Calculations on a nanosheet of Sc2Ge2Se5 (P-3m1) (2 layers) with rVV10 yield an electron affinity of 5.06 eV.
Calculations on a (100)-oriented surface of Na5Cl3Br2 (C2/m) (18.2 Å film) with HSE06@PBE yield an electron affinity of 1.69 eV.
With rev-vdW-DF2, we obtain for P substituting for Se in MoSeTe (P-3m1) (1 in 8) a lattice constant a of 3.422 Å, a lattice constant c of 13.38 Å, a mean distance from the doped site to its 3 nearest neighbours of 2.411 Å and a change in volume per atom of -1.085 %.
Calculations on CoPt2NiSi2 (R3m) with MACE-MPA-0 (machine-learned potential) (remark: without LO-TO splitting) yield a top optical phonon of 356 cm-1.
Calculations on the (001) surface of ScBN2 (C2/m) (14.6 Å film) with DFT (PBE) yield a surface energy of 0.47 J/m2.
With rev-vdW-DF2, we obtain for a nanosheet of α-germanium monosulfide (3 layers) a cleavage energy of 0.49 J/m2.
Calculations on the (001) surface of MnP-type NiSi (Pnma) (11.2 Å film) with DFT (PBEsol) yield a density of states within about 0.2 eV of the Fermi level of 0.402 states/eV per atom.
With HSE06@PBE, we obtain for a (11-20)-oriented surface of hexagonal lanthanum(III) oxide (P-3m1) (9.8 Å film) a calculated band gap of 4.02 eV. Measurements on bulk La2O3 (P-3m1) find a band gap of 5.7 eV.
With DFT (PBEsol), we obtain for a (101)-oriented surface of theta-Al2Cu (5.7 Å film) (remark: doubtful: it includes the strain energy of another functional's geometry) a surface energy of 1.47 J/m2.
With MACE-MPA-0+D3(BJ) (machine-learned potential), we obtain for a (100)-oriented surface of BiSi2NbO8 (I-4m2) (10.3 Å film) a surface energy of 0.68 J/m2.
With PBEsol+D3(BJ), we obtain for a nanosheet of Sb2Ge3O9 (P6_3/m) (1 layer) an ionization energy of 6.39 eV.
With DFT (PBEsol), we obtain for a neutral Al antisite on the Hf site in hafnium trialuminide (HfAl3) (C2/m) (32-atom cell) a density of states within about 0.4 eV of the Fermi level of 0.314 states/eV per atom.
With DFT (PBEsol), we obtain for neutral interstitial Ge in SiGe (P1) (36-atom cell) a largest shift of a host atom of 0.163 Å.
Calculations on thortveitite-type cadmium pyrovanadate with PBEsol0 yield a calculated band gap of 4.63 eV.
Calculations on Pb3CdSn2Te3Se3 (Amm2) with PET-OMat-S (machine-learned potential) yield an energy of formation of -0.40 eV/atom.
Calculations on P substituting for S (next to 1 Cu and 3 Zn) in CuZnS2 (P3m1) (under +2% of biaxial strain in the (0001) plane, 12.5% P) with DFT (r2SCAN) yield a density of states within about 0.4 eV of the Fermi level of 0.593 states/eV per atom.
Calculations on a neutral O vacancy (site 1 of 5) in K2TaNbO6 (Pm) (30-atom cell) with DFT (PBE) (remark: doubtful: the moment doesn't fit the electron count, so bands are partly filled on this k-mesh) yield a net spin moment of the cell of 0.500 μB and a largest spin moment on one atom of 0.138 μB.
Calculations on the (110) surface of WGeSi (I4mm) (11.5 Å film) with DFT (PBEsol) yield a work function of 4.41 eV.
Calculations on a (110)-oriented surface of PdNiAg2 (Pmmm) (9.1 Å film) with DFT (PBE) yield a net moment of 0.14 μB/atom.
Calculations on a Ge atom occupying a Ga lattice site in GaAl2 (P-3m1) (1 in 9) with PBE+D3(BJ) (remark: doubtful: it includes the strain energy of another functional's geometry) yield a substitution energy of 0.15 eV.
Calculations on tantalum(IV) sulfide (TaS2) (R-3m) with r2SCAN+rVV10 yield an energy of formation of -1.24 eV/atom. Experiment gives TaS2 (phase not stated) a formation enthalpy of -354 kJ/mol (298.15 K).
Calculations on the (100) surface of LaFeSi (P4/nmm) (10.1 Å film) with DFT (PBEsol) (remark: doubtful) yield a surface energy of 1.56 J/m2.
With DFT (PBE), we obtain for a neutral Si vacancy (next to 3 Ge and 1 Si) in GeSi3 (R3m) (28-atom cell) (remark: doubtful) a net spin moment of the cell of 0.222 μB and a largest spin moment on one atom of 0.045 μB.
Calculations on a sheet of Al4InGaTe3Se3 with DFT (PBEsol) yield an energy of mixing from In5GaTe3Se3 and Al5GaTe3Se3 as such sheets of -4.924 meV/atom.
With DFT (r2SCAN), we obtain for Sn3Si3N8 (Pm) a lattice constant a of 8.207 Å, a lattice constant b of 3.142 Å, a lattice constant c of 8.230 Å, a density of 4.941 g/cm³, a mean distance to the nearest neighbour of 1.813 Å and a β of the conventional cell of 119.0 °.
With RPBE, we obtain for the (001) surface of CoNi2Si6 (Immm) (5.7 Å film) a density of states within about 0.2 eV of the Fermi level of 0.556 states/eV per atom.
With DFT (PBE), we obtain for a neutral O vacancy (site 1 of 4) in Mg3ZnO4 (Pmm2) (under +0.75% of biaxial strain in the (010) plane ({0001} on the underlying hexagonal axes), 32-atom cell, from the pure elements) (remark: doubtful: it includes the strain energy of another functional's geometry) a defect formation energy of 5.11 eV.
Calculations on the (010) surface of alpha-V2O5 (Pmmn) (17.5 Å film) with SevenNet-0+D3(BJ) (machine-learned potential) yield a surface energy of 0.74 J/m2.
Calculations on a Mg atom occupying a Ga lattice site in In3GaN4 (Pm) (1 in 4) with DFT (LDA) yield a calculated widest gap near the Fermi level of 0.315 eV and a calculated gap between filled and empty levels of 0.000 eV.
With PET-OMat-S (machine-learned potential), we obtain for Si3Ge3N8 (P-6) an energy of formation of -0.62 eV/atom.
With DFT (LDA), we obtain for the (010) surface of ZrTiSi4 (Amm2) (7.2 Å film) a density of states within about 0.2 eV of the Fermi level of 0.635 states/eV per atom.
With DFT (PBE), we obtain for a nanosheet of ZrTaSe4 (remark: doubtful) a density of states within about 0.4 eV of the Fermi level of 0.415 states/eV per atom.